According to HSE06, the complex formed by substitutional cadmium on the gallium site and substitutional sulfur on the nitrogen site in α-gallium nitride (charge +1, spin 1/2, about C1 symmetry, nucleus: S with 3 Ga at 2.22 to 2.24 Å and 1 Cd at 2.40 Å, part of the defect, 3.48 Å from the atom with the most spin) (remark: the isotropic part lacks core polarization) has a ³³S principal hyperfine coupling constant of smallest magnitude of -3.47 MHz, a ³³S principal hyperfine coupling constant of intermediate magnitude of -3.85 MHz and a largest-magnitude principal value of the ³³S hyperfine tensor of 4.64 MHz.
According to HSE06, the complex formed by substitutional oxygen on the carbon site and substitutional sulfur on the carbon site in 4H-silicon carbide (4H polytype, charge +1, spin 1/2, on the hexagonal site of C and the hexagonal site of C, about C1 symmetry, nucleus: S with 4 Si at 2.15 to 2.48 Å, part of the defect, 3.61 Å from the atom with the most spin) (remark: probably depends on the cell's size; sensitive to the k-mesh; the isotropic part lacks core polarization) has a ³³S principal hyperfine coupling constant of smallest magnitude of 1.61 MHz, a ³³S principal hyperfine coupling constant of intermediate magnitude of 2.11 MHz and a largest-magnitude principal value of the ³³S hyperfine tensor of 6.04 MHz.